First-principles data

1. B4 OZn, Zn-site Mo (Mo_Zn), charge +3, spin 1/2, about Cs symmetry, nucleus: Zn with 4 O at 1.95 to 2.09 Å, 3.46 Å from the atom with the most spin, mean of 2 alike: DD-PBE0 on HSE06 geometries (remark: the isotropic part lacks core polarization) isotropic hyperfine coupling constant of ⁶⁷Zn 8.35 MHz, b(⁶⁷Zn) (hyperfine convention A∥ = a + 2b) 0.62 MHz